* ordered In₀.₅GaAl₀.₅O₃ in P6₃/mcm: DFT (r2SCAN) volume 11.3 Å³/atom